{"compound": "hydroxylated α-Al2O3(1-102), with 4.1 terminal OH and 4.1 bridging OH per nm²", "system": "Cl atom (bonded to Hf, and to Al of the surface; accepting an H bond from O; one of 2 alike) of intact adsorbed HfCl4, coverage 0.82 per nm²", "method": "r²SCAN on r²SCAN+rVV10 geometries", "remark": "a bond of the surface opens", "Bader effective charge of chlorine in the ground state [e]": -0.74, "final-state Bader charge of Cl, including the core-hole charge [e]": -0.02, "gain in QTAIM electron population of the adsorbate due to the core hole (exaggerates the charge transfer)": 0.19, "initial-state Cl 2p3/2 CLS range over like atoms (max − min) [eV]": 0.15}
{"compound": "bare TiN(100)", "system": "Cl atom (in Cl3Zr; bonded to Zr, and to Ti of the surface; one of 3 alike) of the adsorbed product of the step ZrCl4 → ZrCl3* + Cl*, coverage 0.86 per nm²", "method": "r²SCAN on r²SCAN+rVV10 geometries", "remark": "the product may have lower forms", "Bader effective charge of chlorine in the ground state [e]": -0.66, "final-state Bader charge of Cl, including the core-hole charge [e]": -0.06, "gain in QTAIM electron population of the adsorbate due to the core hole (exaggerates the charge transfer)": 0.73, "initial-state Cl 2p3/2 CLS range over like atoms (max − min) [eV]": 0.05}
{"compound": "hydroxylated monoclinic ZrO2(-111), with 4.5 bridging OH per nm²", "system": "Cl atom (bonded to Cl, and to O and Zr of the surface) of intact adsorbed Cl2, coverage 0.75 per nm²", "method": "r²SCAN on r²SCAN+rVV10 geometries", "remark": "at best metastable, as a reacted form is lower; a bond of the surface opens", "Bader effective charge of chlorine in the ground state [e]": 0.03}
{"compound": "bare bixbyite In2O3(111)", "system": "Cl atom (in Cl3Si; bonded to Si; Cl-Si 2.10 Å) of reacted SiCl4 (split into Cl3Si (on O) and Cl (on In)), coverage 0.56 per nm²", "method": "r²SCAN on r²SCAN+rVV10 geometries", "remark": "other products may be lower", "Bader effective charge of chlorine in the ground state [e]": -0.75, "final-state Bader charge of Cl, including the core-hole charge [e]": -0.01, "gain in QTAIM electron population of the adsorbate due to the core hole (exaggerates the charge transfer)": 0.15}
{"compound": "Hf", "space_group": "P63/mmc", "system": "Cl trapped at a vacancy, Cl next to 5 Hf", "method": "DFT (r2SCAN)", "q_Bader(Cl) [e]": -1.07, "chlorine atomic volume V from Bader partitioning [Å3]": 19.6}
{"compound": "Si₀.₅Ge₀.₅(100)-(2×1) slab whose dimer atoms each carry one Cl", "system": "surface Cl atom (bonded to Mo of the adsorbate; 0.8 Å below the adsorbate-free surface's top heavy atom) beside reacted MoO2Cl2 (turned into Cl3MoO2 (with Cl from the slab, on Si)), coverage = 0.82/nm2", "method": "r²SCAN on r²SCAN+rVV10 geometries", "remark": "one random arrangement of the alloy; other products may be lower; less sure, as electrons probably drifted into a level that the hole pulls down", "final-state Bader charge of Cl, including the core-hole charge [e]": 0.01}
{"compound": "bare In0.5Ga0.5As(110)", "system": "Cl atom (bonded to Ga of the surface) of reacted Si2Cl6 (split into Cl5Si2 (on As) and Cl (on Ga)), coverage 0.69 per nm²", "method": "r²SCAN on r²SCAN+rVV10 geometries", "remark": "the alloy is an ordered stand-in; other products may be lower", "Bader effective charge of chlorine in the ground state [e]": -0.62, "final-state Bader charge of Cl, including the core-hole charge [e]": 0.05, "gain in QTAIM electron population of the adsorbate due to the core hole (exaggerates the charge transfer)": 0.24}
{"compound": "hydroxylated bixbyite Y₂O₃(111) surface with 3.1 bridging OH groups per nm²", "system": "Cl atom (bonded to 2 Y of the surface) of reacted MoO2Cl2 (split into ClMoO2 (on O and Y) and Cl (on Y)), coverage = 0.52/nm2", "method": "r²SCAN on r²SCAN+rVV10 geometries", "remark": "other products may be lower", "Bader effective charge of chlorine in the ground state [e]": -0.80, "final-state Bader charge of Cl, including the core-hole charge [e]": 0.00, "gain in QTAIM electron population of the adsorbate due to the core hole (exaggerates the charge transfer)": 0.18}